## HfWCr in Imma
r²SCAN results
EFG tensor eigenvalue V<sub>zz</sub> for Cr: -3.07 ×10²¹ V/m²
quadrupole asymmetry parameter for chromium: 0.23
Cr quadrupolar coupling constant C<sub>Q</sub> (absolute value): 11.1 MHz
highest Cr NQR frequency: 5.62 MHz

## PdBrCl in P2<sub>1</sub>/c
r²SCAN+rVV10 results
EFG tensor eigenvalue V<sub>zz</sub> for Br: -42.7 ×10²¹ V/m²
quadrupole asymmetry parameter for bromine: 0.26
Br quadrupolar coupling constant C<sub>Q</sub> (absolute value): 319 MHz
highest Br NQR frequency: 161 MHz
EFG tensor eigenvalue V<sub>zz</sub> for Cl: -19.0 ×10²¹ V/m²
quadrupole asymmetry parameter for chlorine: 0.55

## Ni<sub>3</sub>Sc<sub>5</sub> in P6<sub>3</sub>/mcm
r²SCAN results
EFG tensor eigenvalue V<sub>zz</sub> for Ni: -1.53 ×10²¹ V/m²
quadrupole asymmetry parameter for nickel: 0.95
Ni quadrupolar coupling constant C<sub>Q</sub> (absolute value): 6.00 MHz
highest Ni NQR frequency: 3.42 MHz

## Zn<sub>9</sub>Ni<sub>3</sub>La in C2/m
r²SCAN results
EFG tensor eigenvalue V<sub>zz</sub> for La: 11.9 ×10²¹ V/m²
quadrupole asymmetry parameter for lanthanum: 0.35
La quadrupolar coupling constant C<sub>Q</sub> (absolute value): 59.4 MHz
highest La NQR frequency: 12.6 MHz